DFT results

We ran HSE06-D3(BJ)//r2SCAN+rVV10 on the reaction Hf(NMe2)4 → HfC8H24N4(H)* (in which the surface's O-H bond parts, with what it took from the surface in brackets; Hf(NMe2)4 = tetrakis(dimethylamido)hafnium) at a full inhibitor layer of butanoic acid (bound by nPrCOOH + OH* → C4H7O2* + H2O; 5.0 per nm²), less one molecule per cell, on amorphous HfO$_2$ surface bearing 6.7 OH groups per nm² (1.19 nm² supercell) (remark: not checked against measurements; a product has no bond to the surface, and might desorb; one patch of a glass that a learned potential made) and found that its reaction energy to the adsorbed products, relative to the separated reactants is 0.06 eV.
When the reaction O-[C3H9Si]* + NiCp2 → O-Ni(C5H5)* + [C3H9Si]C5H5 (NiCp2 = bis(cyclopentadienyl)nickel) at a full inhibitor layer of (dimethylamino)trimethylsilane (bound by SiMe3(NMe2) + H* → SiC3H9* + C2H7N; 2.8 per nm²) on amorphous SiO$_2$ surface bearing 4.1 OH groups per nm² (1.45 nm² supercell) is calculated with optB88-vdW//r2SCAN+rVV10 (remark: not checked against measurements; its electronic state is in doubt; one patch of a glass that a learned potential made; the slab has a lower form), the reaction energy to the adsorbed products, relative to the separated reactants is 1.56 eV.